First-principles data

gaseous AsHI, name: hydridoiodoarsenic / ωB97X-D3(BJ) / zero-point energy 0.201 eV
gaseous WCl5(OEt), name: pentachloro(ethoxo)tungsten / ωB97X-D3(BJ) / zero-point energy 2.129 eV
gaseous CFCl3⁻, doublet, much stretched, anion of: trichlorofluoromethane / ωB97X-D3(BJ) / zero-point energy 0.239 eV / lowest harmonic wavenumber 65 cm-1 / highest harmonic wavenumber 1091 cm-1
gaseous SnBrI⁺, doublet, cation of: bromoiodotin / ωB97X-D3(BJ) / zero-point energy 0.034 eV
gaseous VO(NH2), name: amidooxovanadium / ωB97X-D3(BJ) / zero-point energy 0.730 eV / lowest harmonic wavenumber 138 cm-1 / highest harmonic wavenumber 3646 cm-1
gaseous Ga(SMe)3, name: tris(methanethiolato)gallium / ωB97X-D3(BJ) / zero-point energy 3.237 eV
gaseous CF3O, name: trifluoromethoxy radical / ωB97X-D3(BJ) / zero-point energy 0.441 eV / lowest harmonic wavenumber 263 cm-1 / highest harmonic wavenumber 1287 cm-1
gaseous AlF2I, name: difluoroiodoaluminium / ωB97X-D3(BJ) / zero-point energy 0.168 eV
gaseous SbMe, name: methylantimony / ωB97X-D3(BJ) / zero-point energy 0.965 eV / lowest harmonic wavenumber 539 cm-1 / highest harmonic wavenumber 3161 cm-1
gaseous SiCl3(NHMe)⁻, doublet, anion of: trichloro(methylamino)silane / ωB97X-D3(BJ) / zero-point energy 1.610 eV
gaseous Mg(OEt), name: ethoxomagnesium / ωB97X-D3(BJ) / zero-point energy 1.901 eV
gaseous MoO2ClBr⁺, doublet, cation of: bromochlorodioxomolybdenum / ωB97X-D3(BJ) / zero-point energy 0.239 eV / lowest harmonic wavenumber 66 cm-1 / highest harmonic wavenumber 1128 cm-1
gaseous TaCl5(SMe2), name: pentachloro(dimethyl sulfide)tantalum / ωB97X-D3(BJ) / zero-point energy 2.333 eV
gaseous TaCl4⁻, triplet, anion of: tantalum tetrachloride / ωB97X-D3(BJ) (remark: a ground state's spin is unsure) / zero-point energy 0.101 eV / lowest harmonic wavenumber 19 cm-1 / highest harmonic wavenumber 339 cm-1
gaseous GaEtCl2⁻, doublet, anion of: dichloro(ethyl)gallium / ωB97X-D3(BJ) / zero-point energy 1.817 eV
gaseous SiOClBr, name: bromochlorooxosilicon / ωB97X-D3(BJ) / zero-point energy 0.189 eV
gaseous IrBr2⁺, quintet, cation of: iridium dibromide / ωB97X-D3(BJ) (remark: a ground state's spin is unsure) / zero-point energy 0.041 eV
gaseous Co(CO)4⁻, singlet, anion of: tetracarbonylcobalt / ωB97X-D3(BJ) / zero-point energy 0.901 eV
gaseous Re(OH)4⁺, singlet, cation of: tetrahydroxorhenium / ωB97X-D3(BJ) / zero-point energy 1.510 eV
gaseous SiH3(hfac)⁻, doublet, anion of: (hexafluoroacetylacetonato)silane / ωB97X-D3(BJ) / zero-point energy 2.485 eV
gaseous SiHMe(OEt)⁻, singlet, anion of: ethoxohydrido(methyl)silicon / ωB97X-D3(BJ) / zero-point energy 3.093 eV
gaseous BrNO, name: nitrosyl bromide / ωB97X-D3(BJ) / zero-point energy 0.175 eV
gaseous ScCl, name: scandium monochloride / ωB97X-D3(BJ) (remark: a ground state's spin is unsure) / zero-point energy 0.026 eV / harmonic wavenumber 423 cm-1
gaseous Pt(CO)2(CNMe)⁺, doublet, cation of: dicarbonyl(methyl isocyanide)platinum / ωB97X-D3(BJ) / zero-point energy 1.738 eV